Crystal & Space group & Theory & Result \\
\hline
Ti3Zn3C & Fd-3m & r²SCAN & Ti atomic magnetic moment μ(Ti) 0.20 μ_B; C atomic magnetic moment μ(C) -0.04 μ_B \\
Sc₁₂Ni₆Cu & Im3̄, no. 204 & r²SCAN & Sc atomic magnetic moment μ(Sc) 0.09 μ_B; Ni atomic magnetic moment μ(Ni) 0.04 μ_B; Cu atomic magnetic moment μ(Cu) 0.07 μ_B \\
RbBeTiSe₃ & P2₁/m, no. 11 & r2SCAN+rVV10 & Ti atomic magnetic moment μ(Ti) 0.81 μ_B \\
ZrTi₂Fe₃ & P4/mmm, no. 123 & r²SCAN & Zr atomic magnetic moment μ(Zr) -0.54 μ_B; Ti atomic magnetic moment μ(Ti) -0.95 μ_B \\